Computed values

Within r2SCAN, the Hf3ZrC2N2(010) surface (C2/m) (4.9-Å-thick slab) is found to have a work function Φ of 3.3 eV.

Within r2SCAN, the AgCu4(001) surface (C2/m) (4.1-Å-thick slab) is found to have a work function Φ of 4.3 eV.

The (10-10) surface of Y3AuAl3Si2 (P-62m) (12.0 Å film) was studied in r2SCAN, where its work function Φ equals 2.9 eV.

the BaNiZnAs2(100) surface (I-4m2) (6.1-Å-thick slab) was studied in vdW-DF3-opt1, where its work function Φ equals 3.9 eV.

the NpB12(001) surface (Fm-3m) (7.4-Å-thick slab) was studied in LDA, where its work function Φ equals 5.3 eV.

the Ni2AlP(001) surface (P21/c) (7.8-Å-thick slab) was studied in HISS, where its work function Φ equals 4.8 eV.

the YScPd2Ga2(11-20) surface (P-3m1) (8.8-Å-thick slab) was studied in HSE06, where its work function Φ equals 4.1 eV.

the La2Rh(11-20) surface (R-3m) (4.2-Å-thick slab) was studied in optPBE-vdW, where its work function Φ equals 3.0 eV.

Within r2SCAN+SOC, the PtAu3(110) surface (Pmmm) (4.6-Å-thick slab) is found to have a work function Φ of 5.5 eV.

The (11-20) surface of MnNi3Ga2 (P-3m1) (8.1 Å film) was studied in vdW-DF2, where its work function Φ equals 5.0 eV.

the ThCr2Si2-type BaRu2As2(101) surface (7.8-Å-thick slab) was studied in r2SCAN, where its work function Φ equals 4.2 eV.

the Pd4Cu3In2(100) surface (C2/m) (8.0-Å-thick slab) was studied in r2SCAN+SOC, where its work function Φ equals 4.5 eV.

Within LDA, the Mg3VRh4(110) surface (P4/mmm) (6.5-Å-thick slab) is found to have a work function Φ of 4.4 eV.

Within r2SCAN, the Mg3WRh4(100) surface (I4/mmm) (6.5-Å-thick slab) is found to have a work function Φ of 4.4 eV.

Within SG4, the ZnMoN2(11-20) surface (P63mc) (5.8-Å-thick slab) is found to have a work function Φ of 3.7 eV.

Within HSE06, the Fe5Co3(100) surface (I4/mmm) (4.0-Å-thick slab) is found to have a work function Φ of 4.8 eV.